Computed values

| compound | system | method | remark | result |
|---|---|---|---|---|
| intact Si-O bond near the interface of nitrogen-treated SiO₂ on Si(001) | 0.9 Å into the amorphous SiO2 from interface 1, total charge 0, reaction: among the atoms of Si-O + H2O, a step that breaks O-H and forms Si-O and O-H | HISS | one path at one site in one model; a more direct path may be much lower; a higher saddle may be missing; the reactants have a lower arrangement; not checked against measurements | forward activation energy 2.24 eV |
| near-interface Ge dangling-bond defect backed by one Ge and two Si at SiO₂ on relaxed Si₀.₇₅Ge₀.₂₅(001) | 0.9 Å into the Si0.75Ge0.25 from interface 1, total charge 0, reaction: Ge• + H2O → Ge-OH + H | r2SCAN+rVV10 | one path at one site in one model; the released atom ends up bonded, not free; not checked against measurements | forward activation energy 0.81 eV; activation energy of the reverse reaction 0.69 eV; E_FS − E_IS 0.13 eV |
| normal Si-O bond near the interface of a-Y₂O₃ on a-SiO₂ | 0.7 Å into the amorphous SiO2 from interface 1, total charge 0, reaction: Si-O + H2 → Si-H + H-O | r2SCAN+rVV10 | one path at one site in one model; may include a change elsewhere in the stack; not checked against measurements | forward activation energy 1.30 eV; activation energy of the reverse reaction 1.39 eV; E_FS − E_IS -0.09 eV |
| C adatom with one dangling bond and three Si back-bonds, positioned over a second-layer C, near the 4H-SiC/nitrided SiO₂ interface on the polar faces | 0.5 Å into the amorphous SiO2 from interface 1, the Si face, (0001), of 4H-SiC against nitrided SiO2, total charge 0, reaction: C-H → bare C + H in a nearby bond | HISS | one path at one site in one model; more than one step, with one saddle converged; a lower spin state wasn't relaxed; the same calculation in HSE06 missed its lab check | forward activation energy 5.76 eV |